According to r2SCAN, NbInO₄ (Cmcm, no. 63) has a K0 of 75 GPa. In experiments on NbInO4 (wolframite, P2/c), the bulk modulus is 179 GPa.
According to r2SCAN, MgCr4S8 (R3m) has a K0 of 61 GPa.
At the r2SCAN level, Ni₂TaB₄ (Immm, no. 71) shows a K0 of 285 GPa.
According to r2SCAN+U, Mo₁₆YO₄₄ (P1, no. 1) has a K0 of 35 GPa.
According to r2SCAN, BaAgC₂O₆ (C2/c, no. 15) has a K0 of 58 GPa.
According to r2SCAN, CoS (P6₃/m, no. 176) has a K0 of 26 GPa.
At the r2SCAN level, monazite-type NdAsO₄ shows a K0 of 115 GPa.
At the r2SCAN level, NaCaBeSi2O6F (P212121) shows a K0 of 102 GPa.
According to r2SCAN, ScCa₄S₅ (I4/mmm, no. 139) has a K0 of 67 GPa.
According to r2SCAN, Ru₂BaO₆ (P3̄1m, no. 162) has a K0 of 100 GPa.
At the r2SCAN level, Mn2Al3Si2 (Cm) shows a K0 of 124 GPa.
At the r2SCAN+U level, PtMn₂BiO₈ (Cmmm, no. 65) shows a K0 of 206 GPa.
At the r2SCAN+rVV10 level, C₇H₉ClN₄O₂ (P1̄, no. 2) shows a K0 of 14 GPa.
According to r2SCAN, ScZn2Si (P4/mmm) has a K0 of 97 GPa.
According to r2SCAN+rVV10, C₁₄H₁₄O₂S (Pc, no. 7) has a K0 of 11 GPa.
At the r2SCAN level, Al₃AgCo₂ (P4/mmm, no. 123) shows a K0 of 142 GPa.
At the r2SCAN level, Zn₂Au₂AgCu₂ (C2/m, no. 12) shows a K0 of 130 GPa.
According to r2SCAN, SnMn₄Se₈ (R3̄m, no. 166) has a K0 of 33 GPa.
According to r2SCAN, Ag₂Ti₃ (I4/mmm, no. 139) has a K0 of 118 GPa.
According to r2SCAN, Ga₅Pt₂Ca (Immm, no. 71) has a K0 of 93 GPa.
According to r2SCAN, ilmenite BiNaO₃ (R3̄, no. 148) has a K0 of 68 GPa.
At the r2SCAN level, Nb15Mo (Cmmm) shows a K0 of 179 GPa.
According to r2SCAN, B2 ZnMn has a K0 of 94 GPa.
At the r2SCAN level, Mg2CoRuSb2 (Ibam) shows a K0 of 89 GPa.